Calculated properties

- AgGeSiP3 (Cm): PBEsol K0 86 GPa
- CsVOBr2Cl2 (C2): PET-OMAD-S (machine-learned potential) K0 8 GPa
- Zr2V3Mn (R-3m): PBEsol K0 169 GPa
- MgCdSi2SbAs3 (P1): PET-OMAD-S (machine-learned potential) K0 58 GPa
- VRh2 (Cmcm): SevenNet-0 (machine-learned potential) K0 245 GPa
- ZrTi2PdO (I4/mcm): PBEsol K0 182 GPa
- RbNaCdS2 (I-4m2): PBEsol K0 23 GPa
- Rb3YCl6 (R-3): HISS K0 14 GPa
- CaFePtSi2 (I-4m2): PBEsol K0 134 GPa
- Rb2AcYTeS3 (Pm): PET-MAD-S 1.6 (machine-learned potential) K0 36 GPa
- Sr4AsSe2I (P2/m): PBEsol K0 39 GPa
- La2NiCu (Amm2): PBEsol K0 51 GPa